First-principles data

## fluorinated rutile-type SnO₂(110) with 4.7 F/nm² in on-top sites and 4.7 F/nm² in bridge sites, O atom (in Cl2MoO2; bonded to Mo) of reacted MoO2Cl2 (turned into Cl2FMoO2 (with F from the slab, on F and Sn)), adsorbed at an areal density of 0.78/nm²
r2SCAN ΔSCF on r2SCAN+rVV10 geometries results
remark: not checked against measurements; other products may be lower
core-level O 1s binding-energy shift (relative to O bonded to Mo in gaseous MoO2Cl2): -0.53 eV
initial-state part of the O 1s shift (relative to O bonded to Mo in gaseous MoO2Cl2): 0.74 eV
final-state (screening) part of the O 1s shift (relative to O bonded to Mo in gaseous MoO2Cl2): -1.27 eV